First-principles data

According to LAK on r²SCAN geometries, a Ga atom (bonded to 5 O; 3.07 Å from the defect) at interstitial H (charge +1; as a hydroxyl; nearest metals Zn at 2.6 Å, Ga at 2.8 Å, In at 2.8 Å, In at 2.8 Å and Ga at 2.9 Å) in amorphous indium gallium zinc oxide with an atomic ratio of In:Ga:Zn = 2:1:3 (remark: such values missed their lab check; a learned potential made the glass; includes a lasting rearrangement of the glass) has a gallium-71 quadrupolar coupling C_Q of -4.2 MHz. According to DFT-HSE06, manganese replacing boron in cubic BN (charge +1, spin 1/2, about D2d symmetry, nucleus: B with 4 N at 1.54 to 1.57 Å, 2.62 Å from the atom with the most spin, mean of 8 alike) (remark: in a test radical the isotropic part was over 25% off the all-electron value) has a smallest-magnitude principal value of the ¹¹B hyperfine tensor of 1.81 MHz, a boron-11 HFC principal value (second largest in magnitude) of 2.15 MHz, a ¹¹B hyperfine tensor eigenvalue of largest magnitude of 6.59 MHz and a core-polarization correction to the ¹¹B Fermi-contact hyperfine coupling of -0.29 MHz. At the optB88-vdW//rev-vdW-DF2 level, the reaction MoCp(CO)2(NO)* → MoCp(CO)(NO)* + CO* on Mo(110) precovered with 9.1 NH per nm² (1.75 nm² cell) (remark: the same calculation in rev-vdW-DF2 missed its lab check on clean surfaces' barriers; the layer has a lower arrangement that the search missed; the barrier may be too high, as the path starts above the reactants' lowest state) shows an activation energy (Ea) relative to the adsorbed reactant state of 1.29 eV, a transition-state energy referenced to the vapor-phase reactant of -3.72 eV and a ΔEa,app (covered − clean), with gas-phase reference states of 1.71 eV. At the r²SCAN ΔSCF on r²SCAN+rVV10 geometries level, a C atom (in C8H23N2Si; bonded to 3 H and C; 4.0 Å above the adsorbate-free surface's top heavy atom; one of 2 alike) of reacted SiH2(NEt2)2 (turned into C8H23N2Si (with H from the slab, on Ru)) on (0001) surface of ruthenium with every fcc hollow occupied by one hydrogen atom (coverage 0.63 per nm²) (remark: not checked against measurements; other products may be lower) shows an initial-state part of the C 1s shift (relative to C bonded to 3 H and C in gaseous SiH2(NEt2)2, after adding the adsorbate-free surface's work function) of 2.01 eV. According to r²SCAN+rVV10 on rescaled rev-vdW-DF2 geometries, outward diffusion of S at the Ta(110) surface (1.6 S atoms/nm², from its most stable site 2.15 to 4.3 Å deep to that up to 2.15 Å deep) (remark: not checked against measurements; the saddle leads to a state with a displaced host atom) has a zero-point-exclusive overall barrier height of 1.69 eV. At the DFT-r2SCAN level, an O atom (bonded to 2 Ga and 1 Zn; 2.69 Å from the defect) at an O vacancy holding one H (charge -1; as H on metal; the missing O was bonded to 3 Ga; nearest metals Ga at 1.6 Å, Ga at 1.7 Å, Ga at 2.2 Å, Ga at 3.2 Å and Ga at 3.3 Å) in a-Ga-Zn-O (cation ratio Ga:Zn = 5:1) (remark: such values missed their lab check; a learned potential made the glass; metals trap two of the electrons) shows an electric quadrupole coupling constant C_Q of the O-17 nucleus of 6.58 MHz and a quadrupolar asymmetry parameter ηQ of 0.49. According to r²SCAN+rVV10//rev-vdW-DF2, H2O* + I* → HI* + OH* on Pt(111) (remark: the same calculation in rev-vdW-DF2 missed its lab check; probably too high; no saddle, and the path may rise further) has a proposed-path barrier height with the reactants adsorbed far apart as the zero of energy of 2.36 eV. At the r²SCAN+rVV10 level, a shorted capacitor of tetragonal (P4mm) BaTiO3 (001) between Cr(001) electrodes (16 cation planes thick, ending in TiO2 below and BaO above, bcc Cr strained to fit the film, abrupt single-domain model, polarized away from the top interface) (remark: the same calculation in HSE06 missed its lab check; carriers spilled into the film in r2SCAN+rVV10, so barriers and fields reflect a pinned band edge, not the interface; electrons in the film probably pin an interface's barrier) shows a conduction-band offset from the electrode Fermi level (P away from the interface) of -0.44 eV, an EC − EF at the interface that the polarisation points towards of 0.01 eV, a Φp (P pointing away from the interface) of 2.67 eV and a depth of the valence-band maximum below the electrode Fermi level (P toward the interface) of 2.23 eV. According to r²SCAN+rVV10, the band of the symmetric Mo-F stretch of F bonded to Ir and Mo (mixed with the Ir-Mo stretch of Mo bonded to five F and Ir; skeletal bend at Mo bonded to five F and Ir; the lower in wavenumber of 2 such; one mode per cell) at the reacting site after the step MoF6 → MoF5* + F* on bare Ir(111) (1.0 nm² cell) (remark: such values missed their lab check in r2SCAN+rVV10; the product may have lower forms) has a harmonic normal-mode frequency of 310 cm^-1. At the binary-encounter-Bethe (BEB) theory on G0W0 levels//ωB97X-D3(BJ) level, gaseous WOCl (name: chlorooxotungsten) (remark: not checked against measurements) shows a peak electron-impact total ionization cross section (TICS) of 10.1 Å² and an electron energy at which the ionization cross section peaks of 74 eV. According to PBEsol at r²SCAN's lattice, the carbon–calcium complex (C_O–Ca_Zr) in monoclinic ZrO2 (charge +4, at a 3-fold site of O, C1 symmetry, local vibrational mode: the 2nd highest of 4) (remark: its lab check passed, but had no case like this) has a mode frequency (harmonic) of 1427 cm^-1. At the PBE0-D3(BJ) on r²SCAN+rVV10 geometries level, the reaction Si-O + CH3OH → Si-OCH3 + H-O of one molecule with one Si-O bond in H-free amorphous silicon oxycarbide with 9 at.% C (Si42C10O64 model) (at one 1.68 Å bond picked for a low product, with the attacked Si bonded to 3 O and 1 C, and the leaving O to 2 Si at an angle of 125° to the bond) (remark: the glass is a bond-switching model) shows a calculated HOMO–LUMO gap at Γ of the initial molecule-free cell of 7.16 eV, a calculated zone-centre energy gap of the cell before the neighbouring molecule reacts of 7.28 eV, a calculated transition-state band gap at Γ of 7.27 eV and a calculated Γ–Γ gap of the periodic cell in the product configuration of 7.42 eV. According to PBEsol on HSE06 geometries, nickel replacing hafnium in HfSiO4 in I41/amd (charge 0, spin 1, about C1 symmetry, nucleus: Ni with 6 O at 2.02 to 2.21 Å, part of the defect and with the most spin) (remark: transition-metal guests' couplings missed their lab check; much of the isotropic part may be the PAW potential's error; the orbital term is left out, and may be large) has an isotropic component of the nickel-61 hyperfine tensor of 59.1 MHz. At the rev-vdW-DF2 level, a H2 adsorbate on Si-terminated TaSi2(10-12) bearing 5.2 Cl atoms nm⁻² (1.53 nm² cell) (remark: this method missed its lab check on clean surfaces) shows an adsorption energy, with more negative values meaning stronger binding of -0.07 eV and a shift in adsorption energy vs. the clean surface (positive if weaker) of -0.01 eV. At the r²SCAN+rVV10 level, the reaction Sc* + 3 H(Me2amd)(g) → Sc vacancy holding 3 H + Sc(Me2amd)3(g) (Me2amd = N,N'-dimethylacetamidinate) at a top Sc atom (originally bonded to 5 O) on bare bixbyite Sc2O3(111) (1.67 nm² cell) (remark: this method missed its lab check on which materials etch) shows a ΔE_rxn per atom removed (overall reaction) of 0.85 eV. According to HSE06 on r²SCAN geometries, an O atom (bonded to 1 Ga and 2 Zn; 3.07 Å from the defect) at an O vacancy with one H 2.2 Å away (charge -1; as H on metal; the missing O was bonded to 3 Ga; the metals nearest to the vacant site are Ga at 1.6 Å, Ga at 1.6 Å, Ga at 2.5 Å, Ga at 3.2 Å and Ga at 3.3 Å) in amorphous indium gallium zinc oxide with an atomic ratio of In:Ga:Zn = 1:3:2 (remark: such values missed their lab check; a learned potential made the glass; metals trap two of the electrons, and in HSE06 such forms are almost never as stable as charge +1) has an electric quadrupole coupling constant C_Q of the O-17 nucleus of 4.65 MHz.